Calculated properties

Crystal & Case & Functional & Remark & C_Q (e²qQ/h) of ⁷¹Ga [MHz] \\
\hline
amorphous indium gallium oxide with an atomic In:Ga ratio of 1:5 & Ga atom (bonded to 5 O; to 4 O without the defect; 2.50 Å from the defect) at an O vacancy (charge +2; the missing O was bonded to 3 Ga; nearest metals Ga at 1.7 Å, Ga at 2.1 Å, Ga at 2.2 Å, Ga at 2.5 Å and Ga at 3.3 Å) & HSE06 on r2SCAN geometries & such values missed their lab check; a learned potential made the glass & -10.8 \\